Computed values

* aqueous cleavage of the Si-O bond of Si(OH)3-OCH3 (a cluster model of deposited SiO2) by acid hydrolysis with H3O⁺, plus 3 explicit H2O, etchant conc. 1 M, proceeding associatively: LC-ωPBE-D3(BJ)/SMD//B3LYP-D4 (remark: this method missed its lab check; probably too high, as the hydronium must stay beside the bond) Gibbs energy barrier at 25 °C (largest rise from the reactants or any minimum reached first) 69.9 kJ/mol, log10 of the Eyring rate per bond in s⁻¹ (25 °C, 1 mol/L of etchant) 0.5
* Hg solute atom in the Σ7 (321)/[-111] symmetric tilt GB in face-centred cubic Al, 1.19 nm² per solute atom: RPBE (remark: the same calculation in r2SCAN missed its lab check) segregation energy from a substitutional site in bulk Al (negative if bound) (most stable site) -0.38 eV
* interfacial F at coincident Mo(110)/TiN(001), one impurity atom per 0.84 nm², near-coincidence match of 12:10 surface cells, in-plane rotation 26.2°, misfit accommodated by straining TiN -1.9% and -4.1%: DFT-r2SCAN (remark: this method missed its lab check; an idealized interface, with no sites tried inside the TiN; the fracture surfaces are metastable) Rice-Wang change in the work of separation per solute atom (negative if embrittling) (solute on the TiN fracture surface) -2.49 eV, change in the work of separation per area (solute on the TiN fracture surface) -0.47 J/m²
* decomposition of SiCl₂I₂* into SiCl₂I* and I* over the Mo/Si-terminated (110) facet of MoSi₂ in its tetragonal phase: rev-vdW-DF2 (remark: not checked against measurements) reaction energy (each species adsorbed separately) -0.60 eV